DFT results

| crystal | symmetry | system | method | remark | result |
|---|---|---|---|---|---|
| SiCl4 adsorbed on AlN(0001), F-terminated at θ = 3/4 with respect to top Al | - | coverage 1.00 per nm², reacted: split into SiCl3 (on F) and Cl (on Al), 1 Si-Cl bond opened | r²SCAN+rVV10 | not checked against measurements; the slab has an unscreened polarization field; other products may be lower | E_ads for reactive adsorption from the gas phase (negative if exothermic) -1.70 eV |
| NH2- and H-passivated Si(100)-2×1 (one of each per dimer, NH2 lining one side of the row and H the other) | - | Cl atom (bonded to Hf; one of 4 alike) of intact adsorbed HfCl4, coverage 0.85 per nm² | HSE06 ΔSCF on r²SCAN+rVV10 geometries | not checked against measurements | Cl 2p3/2 core-level shift with respect to Hf-bound Cl in gaseous HfCl4 -3.44 eV |
| amorphous phase of In-Ga-Zn-O with 5:1:3 cation stoichiometry | - | H atom (of a hydroxyl; nearest O at 0.984 and 1.91 Å; its O has In at 2.18 Å (which has 6 O), In at 2.19 Å (6 O), In at 2.27 Å (5 O)) at interstitial H (charge +1; as a hydroxyl; nearest metals In at 2.3 Å, In at 2.5 Å, In at 2.6 Å, Ga at 2.6 Å and In at 3.2 Å) | LAK on r²SCAN geometries | such values missed their lab check, which had only other elements; a learned potential made the glass | ²H quadrupolar coupling constant (C_Q) 0.238 MHz; quadrupolar asymmetry parameter η_Q 0.05 |
| β-Si3N4(0001) with 6.0 OH and 6.0 NH per nm² | - | ordered monolayer of the aminosilane C22H49NSi (O-H* + R-SiMe2(NMe2) → O-SiMe2R* + HNMe2, R = octadecyl), 2 molecules per nm², 1 per cell | optB88-vdW on rev-vdW-DF2 geometries | this kind of calculation missed its lab check; such changes were mostly too negative | Φ_coated − Φ_uncoated (step in E_vac at zero band bending) -1.05 eV |
| one adsorbed Rh atom at an A-type step (square microfacet) of Rh(111) with an alternating Rh–Zn step edge | - | - | r²SCAN+rVV10 | this method missed its lab check on metal adatoms; the slab's magnetism may be an artefact; the added element's arrangement is assumed | adsorption energy at the base of the step, with respect to an isolated atom (negative means binding) -5.351 eV |
| gaseous IrCl2 | - | name: iridium dichloride | binary-encounter-Bethe (BEB) theory on Hartree-Fock orbitals with an ωB97M-V threshold | not checked against measurements; Hartree-Fock's electronic state may differ from DFT's | ⟨σ_ion v⟩ for Maxwellian electrons at kT_e = 2 eV 1.7e-16 m³/s; ⟨σ_ion v⟩ for Maxwellian electrons at kT_e = 3 eV 1.7e-15 m³/s; ⟨σ_ion v⟩ for Maxwellian electrons at kT_e = 5 eV 1.3e-14 m³/s; ⟨σ_ion v⟩ for Maxwellian electrons at kT_e = 10 eV 7.2e-14 m³/s |
| InGaZnO4 (amorphous, low density, 5.24 g/cm³) | - | Zn atom (bonded to 4 O; 3.46 Å from the defect) at an O vacancy (charge +2; the missing O was bonded to 1 In and 2 Ga; nearest metals Ga at 1.9 Å, Ga at 2.2 Å, In at 2.7 Å, Ga at 3.2 Å and Zn at 3.5 Å) | HSE06 on r²SCAN geometries | such values missed their lab check; a learned potential made the glass | zinc-67 quadrupolar coupling C_Q 22.9 MHz |
| Hf0.5Zr0.5O2:(Ga,V) in the polar Pca2₁ phase, on 9.38% and 9.38% of cation sites respectively | - | stress-free, one quasi-random Hf13Zr13Ga3V3O64 cell | r²SCAN+rVV10 | - | effective coordination of Ga atoms 4.8; average bond length l_av of Ga 1.960 Å; effective coordination of Hf atoms 6.3; average bond length l_av of Hf 2.109 Å; effective coordination of Zr atoms 6.4; average bond length l_av of Zr 2.128 Å |
| O vacancy near the SiO2/4H-SiC(11-20) interface | - | 0.0 Å into the amorphous SiO2 from interface 1, total charge 0, reaction: Si-Si + H2O → Si-OH + H-Si | HSE06 | one path at one site in one model; an end point may not be fully relaxed; may include a change elsewhere in the stack; not checked against measurements | apparent reaction barrier measured from the isolated neutral site and gaseous H2O 1.74 eV; FS energy referenced to the separated reactants, neutral site and gas-phase H2O 0.18 eV |
| GaN | - | point defect W(Ga), charge +3 | r2SCAN | - | avg. Bader charge (4 N sites, 1.9 Å from defect center) -1.50 e; Bader atomic charge at a single N site (distance to defect centre: 3.2 Å) -1.61 e; avg. Bader charge (12 Ga sites, 3.3 Å from defect center) 1.62 e |
| shorted thin-film capacitor of wurtzite-structured GaN(0001) with C-terminated TiC(111) as top and bottom electrodes | - | 8 cation planes thick, rock-salt TiC strained to fit the film, single domain | RPBE on r²SCAN+rVV10 geometries | not checked against measurements; an interface reacted; a band edge is near the Fermi level in r2SCAN+rVV10, so carriers may spill into the film | electric field in the film perpendicular to the interfaces (positive in the polarisation direction) 8.4 MV/cm |
| SiO2(101) (α-cristobalite, 4.9 single silanols/nm²) | - | band of the antisymmetric C-H stretch of CH3 bonded to Si (4 modes per cell) at the reacting site after the step O-H* + SiMe2(NMe2)2 → O-SiMe2(NMe2)* + HNMe2, 1.6 nm² cell | r²SCAN+rVV10 | such values missed their lab check in r2SCAN+rVV10; the product may have lower forms | harmonic freq. (intensity-weighted avg.) 3100 1/cm; anharmonicity-corrected wavenumber (Morse model) 2973 1/cm; harmonic freq. (deuterated, H → D) 2293 1/cm |
| OH-covered monoclinic HfO2(-111) (2.3 terminal OH nm⁻², 2.3 bridging OH nm⁻²) | - | band of the Hf-O stretch of O bonded to two Hf (mixed with the skeletal bend at Hf bonded to two Cl and two O; one mode per cell) at the reacting site after the step O-H* + O-HfCl3* → (O)2HfCl2* + HCl (earlier: HfCl4 binds at O-H and loses Cl as HCl), 1.3 nm² cell | r²SCAN+rVV10 | the product may have lower forms | mean bond distance of the stretching bonds 2.028 Å; longitudinal interatomic force constant (Cartesian IFC) of the bond 11.0 eV/Å² |
| Mo(110)-(2×1)-O (θ = 1/2, 3-fold hollow sites) | - | surface Mo atom (bonded to 2 O and 10 Mo, and to O of the adsorbate; 1.1 Å below the adsorbate-free surface's top heavy atom) beside the adsorbed product of the step MeOH → OMe* + H* (MeOH dissociates at a bond to H), coverage 0.89 per nm² | PBEsol ΔSCF on r²SCAN+rVV10 geometries | the product may have lower forms | E_B(Mo 3d5/2) (E_F = 0, calibrated to one experimental line) 228.36 eV; Mo 3d5/2 binding energy shift relative to the substrate peak 0.46 eV |
| an N dangling bond (backed by two Si) near the interface of Si4O5N2 on Si(001) | - | 3.7 Å into the amorphous Si4O5N2 from interface 2 | HSE06 | one site in one model; shallow levels aren't counted | charge state of lowest formation energy over the whole Si band gap -1 e |
| the reaction SiI* → I* + Si* on Si-terminated tetragonal MoSi2(112) | - | - | harmonic transition-state theory on r²SCAN+rVV10//rev-vdW-DF2 | the same calculation in rev-vdW-DF2 missed its lab check on barriers; the surface itself rearranges | base-10 logarithm of the forward reaction rate constant in s⁻¹ at 200 °C 10.9; base-10 logarithm of the forward reaction rate constant in s⁻¹ at 300 °C 11.1; base-10 logarithm of the forward reaction rate constant in s⁻¹ at 400 °C 11.3 |
| O-precovered Ru(0001) (0.25 ML, hcp sites, 2×2) | - | C atom (in C8H10O2Ru; bonded to 3 H and C; one of 2 alike) of the adsorbed product of the step Ru(dmbd)(CO)3 → Ru(dmbd)(CO)2* + CO* (dmbd = 2,3-dimethylbutadiene), coverage 0.99 per nm² | PBEsol ΔSCF on r²SCAN+rVV10 geometries | not checked against measurements; the product may have lower forms | core-level C 1s binding-energy shift (relative to C bonded to 3 H and C in gaseous Ru(dmbd)(CO)3, after adding the adsorbate-free surface's work function) -1.20 eV |
| gaseous V(tBu)4 | - | - | ωB97M-V//PBE0-D3(BJ) | - | spin multiplicity of the lowest-energy spin state 2 |
| gaseous AsCl2(NHMe) | - | - | PBE0-D3(BJ) | - | d_min(As-Cl), central atom to ligand 2.180 Å; longest As–Cl distance from central atom to ligand 2.215 Å; R(As-N), central atom-ligand 1.802 Å; q(As) of the central atom, IAO 0.86 e; q(As) of the central atom from Bader analysis 1.43 e |
| bare W(110) | - | reaction Ru(tmm)(CO)3 → C7H5O3Ru* + H* (by C-H scission; Ru(tmm)(CO)3 = tricarbonyl(trimethylenemethane)ruthenium) at a full inhibitor layer of ethanol (bound by EtOH → C2H5O* + ½ H2; 6.7 per nm²), 1.48 nm² cell | rev-vdW-DF2//r²SCAN+rVV10 | not checked against measurements; the inhibitors move aside, over an unknown barrier | ΔE, separated reactants → adsorbed products 1.83 eV |
| substitutional N on the O site plus added F near the a-SiO2/a-InGaZnO4 heterointerface (interface model 2) | - | 6.4 Å into the amorphous InGaZnO4 from interface 1 | HSE06 | one site in one model; its depth differs with its charge; this method missed its lab check | isotropic part of the 14N hyperfine tensor at the atom with the largest spin, charge state -1 32.4 MHz |
| amorphous Si4O5N2 network | - | one CO molecule | rev-vdW-DF2 on r²SCAN+rVV10 geometries | not checked against measurements; a learned potential made the glass; for the intact gas, which may also react with the glass; in some cells a lower site may be missing | median over 5 cells of the minimum solution energy (relative to the free gas, negative if bound) -0.07 eV |
| a 3-atom In cluster on bare tetragonal W2N(001), of the β-Mo2N type | - | lowest form found, unreacted with the surface | PBEsol | the same calculation in r2SCAN+rVV10 missed its lab check; the surface is metastable, as it has a lower form | energy gain per atom on clustering of isolated adatoms (positive if clustering is favourable) -0.03 eV; reaction energy for cluster(N) → cluster(N−1) + isolated adatom, all adsorbed 0.23 eV; average binding energy per atom of the supported cluster, free-atom reference (positive = bound) 3.47 eV |
| a-HfO2 on monolayer WSe2 | - | O dangling bond (backed by two Hf) (charge -1; 1.6 Å into the amorphous HfO2 from the interface; nearest its centre are O at 0.0 Å, Hf at 2.0 Å and Hf at 2.0 Å) in a stack | PBEsol on HSE06+D3(BJ) geometries | atoms' shifts narrowly missed their lab check; one small model of the interface | change in initial-state O 1s binding energy caused by the defect at one atom 0.0 Å from its centre -1.81 eV; initial-state ΔBE(Hf 4f) due to the defect (avg. of 2 atoms, 2.0 Å from defect center) -0.53 eV; change in initial-state O 1s binding energy caused by the defect at one atom 2.4 Å from its centre -0.37 eV; change in initial-state O 1s binding energy caused by the defect at one atom 2.7 Å from its centre -0.34 eV; change in initial-state O 1s binding energy caused by the defect at one atom 2.8 Å from its centre -0.14 eV; change in initial-state O 1s binding energy caused by the defect at one atom 2.9 Å from its centre -0.30 eV |
| amorphous phase of In-Ga-Zn-O with 2:2:1 cation stoichiometry | - | Ga atom (bonded to 5 O at 1.89 to 2.00 Å), defect-free, quenched sample 6 | r²SCAN with semicore states | such values missed their lab check; a learned potential made the glass | ⁷¹Ga quadrupole coupling constant (C_Q) 22.1 MHz |
| Ti⁻ formation via the gas-phase ion-pair process Ti(NH3) + e → Ti⁻ + NH3⁺ + e | - | - | ωB97M-V//ωB97X-D3(BJ) | not checked against measurements | 0 K thermochemical limit for the reaction 10.68 eV |
| rutile TiO2–GeO2 with (001) superlattice ordering | - | 1 and 3 cation planes in turn, stress-free, space group Cmmm, the ideal rutile cell's axes a ≤ b, single domain at 0 K and fixed strain | PBEsol | the same calculation in r2SCAN+rVV10 missed its lab check; undoped rutile TiO2 comes out much too soft | cross-plane relative permittivity ε_r between applied fields of ±1 MV/cm 19.4; dielectric polarisation induced along the layer normal by a 1 MV cm⁻¹ field 1.63 μC/cm2; dielectric energy density under a field of 1 MV/cm applied normal to the layers 0.81 J/cm³ |
| gas-phase insertion reaction of SiF2 with MoO2Cl2 giving MoO2(SiClF2)Cl | - | - | ωB97X-D3(BJ) | a species has a lower, rearranged form | ΔS_rxn at 298 K and 1 bar -152.9 J/(mol K); ZPE correction to ΔH_rxn 6.5 kJ mol⁻¹ |
| Cu2O(100) representing native copper oxide (bridging OH density 5.6 nm⁻²) versus methyl-functionalized a-SiO2 representing SiOCH (Si-CH3 density 2.8 nm⁻², OH density 1.4 nm⁻²) | - | initial uptake of bis(ethylcyclopentadienyl)ruthenium after the inhibitor acetylacetone (enol) (100 Pa; a layer with a one-molecule gap in each cell wherever it stays), precursor at 10 Pa | transition-state theory on r²SCAN+rVV10 (no better than guessing on published processes) | this method missed its lab check on sticking probabilities; first steps on ideal surfaces, not a film's selectivity; one patch of a glass that a learned potential made; the limits are for a further step that takes 1 s or no time; the slab may have a lower form; this approach missed its lab check on selectivity; uptake on SiOCH may be too high; uptake on oxidised Cu may be too low | lower bound on log₁₀(r_Cu,ox/r_SiOCH) for oxidized Cu at 150 °C 6.7; upper limit of the common logarithm of the ratio of the uptake rate on oxidized copper to that on SiOCH at 150 °C 10.7 |
| bare TiN(100) | - | surface Ti atom (bonded to 5 N, and to N of the adsorbate; 0.1 Å below the adsorbate-free surface's top heavy atom) beside reacted N2O (split into N2 (on Ti) and O (on Ti)), coverage 0.86 per nm² | r²SCAN on r²SCAN+rVV10 geometries | other products may be lower | initial-state Bader charge of Ti (no core hole) 1.83 e; Bader charge of Ti with the core hole (hole charge included) 1.47 e |
| bulk ZnO | P63mc | etch reaction ZnO(s) + 2 HCl(g) + 2 CH3CN(g) → ZnCl2(CH3CN)2(g) + H2O(g) | ωB97M-V//r²SCAN+rVV10 | only r2SCAN+rVV10 has a lab check's verdict | overall reaction energy per atom removed -1.08 eV |
| NiSi2 | Fm-3m, No. 225 | point defect V(Ni) | r2SCAN | the real crystal may never be dilute in its defects | point-defect relaxation volume from a 192-site supercell calculation -6.1 Å3; separation between the vacancy center and the closest silicon atom 2.21 Å |